First-principles data

gas-phase ligand exchange Ti(N(CH3)2)4 + Si2H6 → TiH(N(CH3)2)3 + CH3N(CH3)SiH2SiH3 by PBE0-D3(BJ)//ωB97X-D3(BJ) (remark: not checked against measurements) -> reaction enthalpy at 298 K 58.5 kJ/mol
HCHO on the Si-terminated (111) surface of NiSi₂ by r2SCAN+rVV10//rev-vdW-DF2 (remark: the same calculation in rev-vdW-DF2 missed its lab check) -> adsorption energy (negative if bound) -1.62 eV, formation energy (against CH4(g), H2O(g) and H2(g)) 0.99 eV
4H-carborundum, O on the C site next to O on the C site, polytype 4H, defect charge +2, C position with 4-fold Si coordination at 1.88-1.90 Å by r2SCAN meta-GGA -> Bader charge of Si (one atom 2.0 Å from the defect's centre) 2.02 e, Bader charge of Si (one atom 2.1 Å from the defect's centre) 2.80 e, Bader charge of Si (one atom 2.2 Å from the defect's centre) 2.80 e, Bader charge of C (one atom 2.5 Å from the defect's centre) -2.72 e, Bader charge of Si (mean over 2 atoms 2.6 Å from the defect's centre) 2.80 e, Bader charge of C (one atom 2.6 Å from the defect's centre) -2.72 e
reaction CoCp(CO)2* → Co(cyclo[CCHCHCHCH])(CO)2* + H* on Si-terminated CoSi2(111) precovered with 1.3 Co(Cp) per nm², 1.49 nm² surface supercell by RPBE//rev-vdW-DF2 (remark: an adsorbed state may be short-lived; the reactant is unbound in this method, so this means little) -> activation barrier from the adsorbed reactant 0.92 eV